Computed values

film of Dy2O3 (110) on cubic LaAlO3 (110) / r²SCAN+rVV10 with HSE06 band edges (remark: 4f levels left out) / valence-band edge of the film above that of the substrate 0.21 eV / conduction-band edge of the film above that of the substrate 0.83 eV
film of hexagonal CdS (10-10) on Nd2O2Se (0001) / r²SCAN+rVV10 with HSE06 band edges (remark: 4f levels left out) / valence-band edge of the film above that of the substrate -0.42 eV / conduction-band edge of the film above that of the substrate -1.21 eV